Calculated properties

Crystal	Space group	Theory	Result
Ba8IrAu2	C2/m	r²SCAN+rVV10	elastic constant C44 5.1 GPa; elastic constant C55 4.1 GPa; elastic constant C66 5.6 GPa; elastic constant C15 -0.3 GPa; elastic constant C25 0.7 GPa; elastic constant C35 -2.3 GPa
Ba8IrPd3	C222	r2SCAN	elastic constant C44 7.6 GPa; elastic constant C55 8.1 GPa; elastic constant C66 7.3 GPa
Cu2CdB2O6	P21/c	r2SCAN	elastic constant C44 68.7 GPa; elastic constant C55 45.9 GPa; elastic constant C66 30.4 GPa; elastic constant C15 27.2 GPa; elastic constant C25 24.4 GPa; elastic constant C35 61.7 GPa
Nb2Co2InSb	I-42d	r2SCAN	elastic constant C11 313 GPa; elastic constant C12 93.4 GPa; elastic constant C13 94.5 GPa; elastic constant C33 312 GPa; elastic constant C44 68.5 GPa; elastic constant C66 69.0 GPa
Mg4Pd2GaAl	P-6m2	r2SCAN	elastic constant C11 159 GPa; elastic constant C12 76.0 GPa; elastic constant C13 42.2 GPa; elastic constant C33 110 GPa; elastic constant C44 47.9 GPa
Y2Ni6SiB	R-3m	r2SCAN	elastic constant C11 210 GPa; elastic constant C12 110 GPa; elastic constant C13 129 GPa; elastic constant C33 207 GPa; elastic constant C44 71.1 GPa; elastic constant C14 -25.7 GPa
TiNiZn5	P4/mmm	r2SCAN	elastic constant C11 204 GPa; elastic constant C12 29.7 GPa; elastic constant C13 94.9 GPa; elastic constant C33 155 GPa; elastic constant C44 80.9 GPa; elastic constant C66 36.0 GPa
K2SiO2(NH2)2	P21/c	r2SCAN	elastic constant C46 -0.6 GPa
Nb7B4C4	Immm	r2SCAN	elastic constant C11 562 GPa; elastic constant C12 184 GPa; elastic constant C13 147 GPa; elastic constant C22 531 GPa; elastic constant C23 160 GPa; elastic constant C33 565 GPa
CsWCl6	C2/c	r²SCAN+U+rVV10	elastic constant C11 30.0 GPa; elastic constant C12 8.6 GPa; elastic constant C13 8.9 GPa; elastic constant C22 23.2 GPa; elastic constant C23 9.3 GPa; elastic constant C33 26.5 GPa
NiIrSe4	P2/m	r²SCAN+rVV10	elastic constant C46 -2.6 GPa
V3Ru4Cu	R-3m	r2SCAN	elastic constant C11 422 GPa; elastic constant C12 205 GPa; elastic constant C13 178 GPa; elastic constant C33 427 GPa; elastic constant C44 102 GPa; elastic constant C14 -20.2 GPa
InGeTaO6	P-31c	r2SCAN	elastic constant C11 358 GPa; elastic constant C12 164 GPa; elastic constant C13 119 GPa; elastic constant C33 226 GPa; elastic constant C44 78.7 GPa; elastic constant C15 7.5 GPa
Sc2V3O8	P-1	r²SCAN+U	elastic constant C24 -4.0 GPa; elastic constant C25 18.5 GPa; elastic constant C26 3.6 GPa; elastic constant C34 -7.3 GPa; elastic constant C35 -6.0 GPa; elastic constant C36 1.1 GPa
C9H10EuNO12	P-1	r²SCAN+rVV10	elastic constant C45 5.4 GPa; elastic constant C46 1.2 GPa; elastic constant C56 3.2 GPa
C6H7Cl2N	P-1	r²SCAN+rVV10	elastic constant C24 5.0 GPa; elastic constant C25 -2.0 GPa; elastic constant C26 3.1 GPa; elastic constant C34 11.9 GPa; elastic constant C35 -5.5 GPa; elastic constant C36 1.0 GPa
Bi2Se3	P-3m1	r²SCAN+rVV10	elastic constant C11 77.2 GPa; elastic constant C12 26.9 GPa; elastic constant C13 18.2 GPa; elastic constant C33 38.7 GPa; elastic constant C44 10.1 GPa; elastic constant C14 -0.6 GPa
Ca4Cu3Ge	Pmm2	r2SCAN	elastic constant C44 25.3 GPa; elastic constant C55 19.4 GPa; elastic constant C66 22.1 GPa
Pt5ZnAl2	Cmmm	r2SCAN	elastic constant C44 127 GPa; elastic constant C55 98.1 GPa; elastic constant C66 116 GPa
Ca8Pt2Au3	Cmmm	r2SCAN	elastic constant C44 10.1 GPa; elastic constant C55 30.3 GPa; elastic constant C66 9.9 GPa
BaSr2Sb2	P-3m1	r²SCAN+rVV10	elastic constant C11 52.6 GPa; elastic constant C12 24.3 GPa; elastic constant C13 23.1 GPa; elastic constant C33 23.2 GPa; elastic constant C44 22.9 GPa; elastic constant C14 -1.8 GPa
Y3ZnAl3Sn2	P-62m	r2SCAN	elastic constant C11 124 GPa; elastic constant C12 53.5 GPa; elastic constant C13 48.3 GPa; elastic constant C33 136 GPa; elastic constant C44 60.0 GPa
La3Au2Zn4	C2/m	r2SCAN	elastic constant C44 21.5 GPa; elastic constant C55 23.3 GPa; elastic constant C66 19.7 GPa; elastic constant C15 -14.6 GPa; elastic constant C25 -6.9 GPa; elastic constant C35 -14.4 GPa
YTaCo	P4/nmm	r2SCAN	elastic constant C11 196 GPa; elastic constant C12 93.2 GPa; elastic constant C13 79.0 GPa; elastic constant C33 153 GPa; elastic constant C44 37.4 GPa; elastic constant C66 54.6 GPa